compound & system & functional & remark & TS Mo···C distance (bond cleavage) [angstrom] & dTS(C-H), forming bond [angstrom] & magnitude of the TS imaginary frequency with the slab atoms held fixed [1/cm] & transition-state net Bader charge of the adsorbate [e] & ZPE correction to Ea,fwd [eV] \\
\hline
reaction MoH2Cp2* + H* → MoH2(Cp)* + CpH* on Mo(110) precovered with 11.4 H per nm² & 1.75 nm² cell & rev-vdW-DF2 & the barrier may be far too high, as the path may not begin at the reactant's lowest pose; the barrier may be too low, as DFT didn't follow the whole path; DFT didn't follow the whole path & 2.49 & 1.55 & 597 & -1.32 & -0.03 \\